GGA-PBEsol gives K2PdCdHgCl8 in Cm (remark: doubtful) an electron effective mass of 2.42 m₀.

r²SCAN+rVV10 predicts that monoclinic Sn2GeZnO4 in #6 has an electron effective mass of 0.35 m₀.

HSE06+D3 predicts that O3-NiO2 has an electron effective mass of 0.88 m₀.

r²SCAN predicts that CsAcCl4 in Fd-3m has an electron effective mass of 1.02 m₀.

r²SCAN+D3(BJ) predicts that InGaS2 in C2/m has an electron effective mass of 0.21 m₀.

GGA-PBEsol predicts that rhombohedral HfSeH2 in #166 has an electron effective mass of 0.45 m₀.

LDA predicts that ZrSn2PtSe8 in C2 (remark: doubtful) has an electron effective mass of 0.68 m₀.

GGA-PBEsol gives tetragonal Ga2SiTe in #122 an electron effective mass of 0.15 m₀.

MS-B86bl predicts that In2Ti2O7 in C2/m has an electron effective mass of 0.84 m₀.

GFN1-xTB (tight binding) predicts that 2H-WSe2 in P63/mmc (remark: doubtful) has an electron effective mass of 0.71 m₀.

GAM predicts that Ba3MoWO9 in R3c has an electron effective mass of 3.84 m₀.

MGGAC predicts that monoclinic Hf2S3Se in #6 (remark: doubtful) has an electron effective mass of 0.62 m₀.

r²SCAN gives tetragonal HfZrPt2AlBi in #82 an electron effective mass of 0.69 m₀.

r²SCAN predicts that triclinic Zn12SiGe5O24 in #1 has an electron effective mass of 0.32 m₀.

vdW-DF2 gives monoclinic VSeSH in #6 (remark: doubtful) an electron effective mass of 1.21 m₀.

HSE predicts that trigonal Ba3Se2Po in #164 has an electron effective mass of 0.39 m₀.

r²SCAN+SOC predicts that MgCd4Te5 in R3m has an electron effective mass of 0.10 m₀.

MVS predicts that a nanosheet of orthorhombic WMoSeTe3 in #31 (2 layers) has an electron effective mass of 0.48 m₀.

GGA-PBEsol predicts that orthorhombic BaBi2O6 in #70 has an electron effective mass of 0.43 m₀.

r²SCAN gives K2Al2Se3S in P1 an electron effective mass of 0.29 m₀.

GGA-PBEsol gives Ce2S3O in Pn-3m (remark: doubtful) an electron effective mass of 1.55 m₀.

optPBE-vdW gives monoclinic MgCu2SiS2TeSe in #8 an electron effective mass of 0.18 m₀.

r²SCAN+D4+SOC predicts that monoclinic HgZn2SSe2 in #8 has an electron effective mass of 0.09 m₀.

GGA-PBEsol gives monoclinic MgLaCuAsP in #8 (remark: doubtful) an electron effective mass of 0.45 m₀.

LDA predicts that Mg2ZnHgSe2Te2 in Amm2 has an electron effective mass of 0.09 m₀.

GGA-PBEsol gives tetragonal LiSbO2 in #129 an electron effective mass of 0.22 m₀.

rVV10 predicts that a nanosheet of monoclinic WMo4Se10 in #8 (2 layers) (remark: doubtful) has an electron effective mass of 0.91 m₀.

LDA predicts that tetragonal Rb4Li4SeSTe2 in #107 has an electron effective mass of 0.25 m₀.

GLLB-SC predicts that ZnGeN2 in I-42d has an electron effective mass of 0.19 m₀.

r²SCAN gives monoclinic BeZnCd2SeTe3 in #8 an electron effective mass of 0.15 m₀.

LDA gives a sheet of Te2As2S in R-3m (2 layers) an electron effective mass of 0.08 m₀.

GGA-PBEsol predicts that tetragonal BaAl2Po4 in #97 has an electron effective mass of 0.24 m₀.